Fe3Co2Rh (space group P4/mmm) by r²SCAN+rVV10 => formation energy from the elements -0.2 eV per atom
Cr3TeSe2 (space group R-3m) by r²SCAN+rVV10 => formation energy from the elements -0.6 eV per atom
Pd2AuGaO5 (space group P2_1/m) by r²SCAN+rVV10 => formation energy from the elements -0.9 eV per atom
InTe (indium monotelluride) (space group P6_3/mmc) by r²SCAN+rVV10 => formation energy from the elements -0.4 eV per atom; vs experimental value: InTe (I4/mcm): formation enthalpy = -17.2 kcal/mol (298 K)
SrCu3O3 (space group Amm2) by r²SCAN => formation energy from the elements -1.2 eV per atom
SnMo2O6 (space group P2_1/c) by r²SCAN+U+rVV10 => formation energy from the elements -2.0 eV per atom
ScVO3 (space group Pnma) by r²SCAN+U => formation energy from the elements -3.2 eV per atom
pyrochlore Cd2Ru2O7 by HSE06 => formation energy from the elements -1.0 eV per atom
Sr4TaP (space group P4/nmm) by r²SCAN => formation energy from the elements -0.4 eV per atom
ZrN2O5 (space group P-1) by r²SCAN+rVV10 => formation energy from the elements -1.5 eV per atom
Zr2GeO6 (space group C2/c) by r²SCAN => formation energy from the elements -3.1 eV per atom
Fe2GeO5 (space group P4_2/mbc) by HSE06 => formation energy from the elements -1.7 eV per atom
ScGaHfO5 (space group P2/m) by r²SCAN+rVV10 => formation energy from the elements -3.3 eV per atom
Sr2CoO3Cl (space group Cmme) by r²SCAN+U+rVV10 => formation energy from the elements -2.4 eV per atom
Ti2TaB6 (space group P6/mmm) by r²SCAN => formation energy from the elements -1.0 eV per atom
Th3Mo2Os5 (space group P-1) by r²SCAN => formation energy from the elements -0.1 eV per atom
Ni2Mo3N6 (space group P6_3/mcm) by r²SCAN => formation energy from the elements -0.3 eV per atom
wurtzite LiBr (space group P63mc) by r²SCAN+rVV10 => formation energy from the elements -1.7 eV per atom; vs experimental value: LiBr (Fm-3m): formation enthalpy = -83.7 kcal/mol (single crystal, 298 K)
MoCoPt2 (space group Pmma) by r²SCAN => formation energy from the elements -0.2 eV per atom
RuCu3Si3 (space group R3) by r²SCAN => formation energy from the elements -0.1 eV per atom
Y3Ni6N (space group Cm) by r²SCAN => formation energy from the elements -0.6 eV per atom
Ti4MnGaAl2 (space group P4/mmm) by r²SCAN => formation energy from the elements -0.4 eV per atom
CoRhZrTe6 (space group C2/m) by r²SCAN+rVV10 => formation energy from the elements -0.5 eV per atom
CuNiRu2O6 (space group R3) by r²SCAN+U => formation energy from the elements -1.1 eV per atom
YTi4N5 (space group C2/m) by r²SCAN => formation energy from the elements -1.9 eV per atom
ScHfPt6 (space group R-3m) by r²SCAN => formation energy from the elements -1.2 eV per atom
Sr2Co2ScN3 (space group Cmc2_1) by r²SCAN => formation energy from the elements -0.9 eV per atom
BaAg2MnO6 (space group P4/nmm) by r²SCAN => formation energy from the elements -1.2 eV per atom
Sr2Ga3Si4 (space group P2_1/m) by r²SCAN => formation energy from the elements -0.3 eV per atom
AlHf2O3 (space group P-1) by r²SCAN => formation energy from the elements -2.9 eV per atom
ScAgGa (space group P6_3/mmc) by r²SCAN+rVV10 => formation energy from the elements -0.5 eV per atom
Na4Cd2Bi2O (space group I4/mmm) by r²SCAN+rVV10 => formation energy from the elements -0.7 eV per atom